r²SCAN gives Mg4Pd2Zn3 (P-3m1) a bare plasma frequency ω_pl of 7.08 eV, a root mean square (RMS) electron velocity on the Fermi surface of 10.7 ×10⁵ m/s, a figure of merit ρ_0λ of 10.8 ×10⁻¹⁶ Ω m², a minimum plasma frequency of 6.28 eV, a largest intraband plasma frequency of 7.44 eV and a ρλ product along the best axis of 9.95 ×10⁻¹⁶ Ω m².